DFT results

Calculations on O on N's site next to a vacancy of Si in Si2N2O (space group Cmc21) (charge 0, spin 1/2, about C1 symmetry, nucleus: Si with 1 O at 1.62 Å and 3 N at 1.70 to 1.89 Å, 3.08 Å from the atom with the most spin) with HSE06 hybrid DFT (remark: the isotropic part lacks core polarization) yield a principal ²⁹Si hyperfine value (smallest in size) of -22.3 MHz, a principal ²⁹Si hyperfine value (middle in size) of -23.4 MHz and a principal ²⁹Si hyperfine value (largest in size) of -33.1 MHz.
Calculations on SiC (space group P63mc) (4H polytype, in uniaxial strain normal to (10-10), lateral lattice held) with HSE06 on r2SCAN geometries (remark: on a coarse k-mesh that may miss the band edges) yield a band gap (at r2SCAN's highest stress) of 1.93 eV.
With r2SCAN meta-GGA, we obtain for wz-AlN with a cation-site Lu concentration of 16.7% ((0001) film, in-plane biaxial strain -2%, a single quasi-random Al40Lu8N48 configuration) (remark: not checked against measurements) a longitudinal sound speed along c at open circuit of 8.49 km/s.
With PBE0-D3(BJ), we obtain for the gas-phase reaction Hf(allyl)(NMe2)3 → Hf(NMe2)3 + allyl a shortest Hf-C distance to the leaving ligand in the reactant of 2.325 Å, a longest Hf-C distance to the leaving ligand in the reactant of 2.699 Å, a total Wiberg-Mayer bond order to the leaving ligand of 0.95, a Bader charge on the leaving ligand in the reactant of -0.59 e and an electronic dissociation energy to unrelaxed fragments of 343 kJ/mol.
Calculations on substitutional Ru on one Al site 5.3 Å below the Al-terminated Al3Ta(110) surface with rev-vdW-DF2 yield a height of Ru above the clean surface's top atoms of -5.36 Å, a displacement of Ru from the lattice site of 0.03 Å, a distance from Ru to the nearest Al of 2.65 Å, a distance from Ru to the nearest Ta of 2.85 Å, a Bader charge of Ru of -2.18 e and a largest displacement of a host atom of 0.14 Å.
With RPBE-D3//r2SCAN+rVV10, we obtain for SiHMe3 adsorbed on fluorinated α-Al2O3(0001), with 15.3 bridging F per nm² (molecularly adsorbed at 0.73 per nm²) (remark: not checked against measurements) an adsorption energy (negative if bound) of -0.30 eV.
Calculations on In-doped wurtzite AlN with In on 25% of cation sites, filling adjacent (0001) planes one after another (supercell of Al36In12N48, σij = 0 for all components) with DFT (PBEsol) yield a longitudinal sound speed along c at open circuit of 8.99 km/s.
With r2SCAN+rVV10, we obtain for Al–Ce co-doped polar o-phase Hf0.5Zr0.5O2 (Pca2_1) with Al on 12.5% and Ce on 6.25% of cation sites, compensated by vacancies on 3.12% of O sites (no applied stress, random alloy modelled by one Hf13Zr13Al4Ce2O62 SQS, single-domain, axis convention: 1 the longest axis, 3 parallel to P on the fluorite-referenced branch) (remark: not checked against measurements) a piezoelectric constant e33 of -2.12 C/m², a piezoelectric constant e31 of -1.42 C/m², a piezoelectric constant e32 of -2.30 C/m², a piezoelectric constant e15 of -0.06 C/m² and a piezoelectric constant e24 of 0.72 C/m².
With r2SCAN+rVV10, we obtain for the band of the torsion of OH bonded to Hf (one mode per cell) at the reacting site after the step Hf-O-H* + SiH3(NiPr2) → Hf-O-SiH3* + HNiPr2 (earlier: HfCl4 binds at O-H and loses Cl as HCl, then H2O replaces the grafted group's Cl with OH, releasing HCl (three times)) on α-cristobalite SiO2(101) surface with 4.9 single silanol groups per nm² (in-plane cell area of 1.6 nm²) (remark: such values missed their lab check in r2SCAN+rVV10; the product may have lower forms; less sure, as it couples to atoms that were held) a harmonic wavenumber of 423 cm-1 and a harmonic wavenumber with D in place of H of 316 cm-1.
With ωB97M-V//r2SCAN+rVV10, we obtain for the reaction Ge-H* + SiH3Me → Ge-SiH2Me* + H2 (SiH3Me = methylsilane) on Ge(100)-(2×1), with one H on each dimer atom (1.28 nm² cell) (remark: not checked against measurements; other bonds change too) a reaction energy (from the separated reactants to the adsorbed products) of -0.37 eV, a reaction energy (from the separated reactants to the separated products) of -0.29 eV and a desorption energy of the gaseous product of 0.07 eV.
Calculations on dinickel silicide(102) (space group Pnma, No. 62) (outer planes as cut: Ni/Si/Si/Si at depths of 0.0/0.2/0.3/0.4 Å, axes: 5.0 × 3.7 × 7.0 Å) with rev-vdW-DF2 (remark: not checked against measurements) yield a work function of 4.89 eV. Experiment gives Ni2Si (Pnma) a work function of 4.94 eV.
Calculations on the band of the rock of SH2 bonded to Zn (mixed with the wag of SH2 bonded to Zn; the higher in wavenumber of 2 such; one mode per cell) on (110) face of zinc-blende ZnS covered with one H2S per outermost zinc atom, with one in three molecules dissociated into SH and H (in-plane cell area of 1.2 nm²) with rev-vdW-DF2 (remark: not checked against measurements) yield an infrared intensity (per cell, field normal to the surface) of 0.0 km/mol.
Calculations on C2H5 adsorbed on the (110) facet of Mo3Si with Si as the terminating layer with rev-vdW-DF2 (remark: this method missed its lab check) yield a formation energy (against CH4(g) and H2(g)) of 0.76 eV.
Calculations on a pair of neutral Cr and Hg atoms in vacuum (lowest state found, referenced to the free atoms) with scalar-relativistic PBE0 (remark: not checked against measurements) yield an interaction energy (1.3 Å apart) of 51.39 eV, an interaction energy (1.4 Å apart) of 34.84 eV, an interaction energy (1.5 Å apart) of 23.88 eV, an interaction energy (1.6 Å apart) of 16.30 eV, an interaction energy (1.8 Å apart) of 7.266 eV and an interaction energy (2 Å apart) of 3.046 eV.
With harmonic transition-state theory on r2SCAN+rVV10//rev-vdW-DF2, we obtain for the reaction SiClI2* → SiI2* + Cl* on Ru/Si-terminated CsCl-type RuSi(110) (remark: the same calculation in rev-vdW-DF2 missed its lab check on barriers; the saddle is mainly another motion than the bond's breaking) a log10 of the forward rate constant in s⁻¹ (200 °C) of 1.0, a log10 of the forward rate constant in s⁻¹ (300 °C) of 3.1, a log10 of the forward rate constant in s⁻¹ (400 °C) of 4.6 and a log10 of the backward rate constant in s⁻¹ (300 °C, per site at unit coverages) of 11.3.
Calculations on the gas-phase dissociative electron attachment e⁻ + TeH(OSiMe3) → Te(OSiMe3) + H⁻ with CCSD(T)//ωB97X-D3(BJ) (remark: not checked against measurements) yield a thermochemical threshold energy at 0 K of 1.88 eV.